DFT results

crystal	symmetry	system	theory	remark	result
FeNbS5	P21/m	at 300 K	r2SCAN+rVV10	metallic, and in good metals electrons carry most of the heat; the lattice part leaves out scattering by electrons, so may be too high	lattice thermal conductivity 4.9 W/m-K; k_L (no isotope scattering) 5.0 W/m-K; lattice thermal conductivity κ_L for 100 nm grains 3.5 W/m-K; thermal diffusivity of the lattice 2.6 mm²/s; isochoric heat capacity per unit volume 1.93 MJ/(m³ K); heat-capacity-weighted mean anharmonic linewidth relative to frequency (%) 1.7
CuAlTiS4	Imma	-	r2SCAN	-	centroid of the Cu-projected phonon DOS 137 cm-1; centroid of the Al-projected phonon DOS 258 cm-1; centroid of the Ti-projected phonon DOS 181 cm-1; centroid of the S-projected phonon DOS 265 cm-1
rhombohedral AgV(SO4)2	R-3	-	r2SCAN+U	-	ΔE_f -1.6 eV atom⁻¹
monoclinic pentavanadium octasulfide	C2/m	-	r2SCAN	-	average linear TEC at T = 100 K 4.9 ppm/°C; average linear TEC at T = 200 K 9.2 ppm/°C; average linear TEC at T = 300 K 10.7 ppm/°C; average linear TEC at T = 400 K 11.3 ppm/°C; average linear TEC at T = 500 K 11.6 ppm/°C; average linear TEC at T = 700 K 11.9 ppm/°C
orthorhombic Ca3GaP3	Cmce	at 600 K	r2SCAN	-	a-axis lattice thermal conductivity of a single 100 nm grain 1.2 W/m-K; κ_L along b in a single 100 nm grain 1.2 W/m-K; intragranular κ_lat along the c axis (grain size 100 nm) 1.3 W/m-K
2H-moly disulfide	-	-	r2SCAN	-	rms displacement of S along one axis at 0 K 4.5 pm; rms displacement of S along one axis at 300 K 7.6 pm; rms displacement of Mo along one axis at 0 K 3.2 pm; rms displacement of Mo along one axis at 300 K 6.6 pm
triclinic CuTa2F12	P-1	-	HSE06	-	electronic contribution to the dielectric constant 2.27; refraction index 1.51; birefringence magnitude 0.022; normal-incidence reflectance below the band gap 0.041; α_e 13.9 Å³ per formula unit
orthorhombic magnesium wolframate	Pbcn	at 300 K	r2SCAN	-	cutoff frequency for 50% of the phonon heat transport in 100 nm grains 85 cm-1; cutoff frequency for 90% of the phonon heat transport in 100 nm grains 269 cm-1